According to LDA, triclinic N (elemental nitrogen) (P1̄, no. 2) (-1.5% uniaxial strain along [010]) has a hole effective mass (harmonic mean over directions) of 4.920 m0.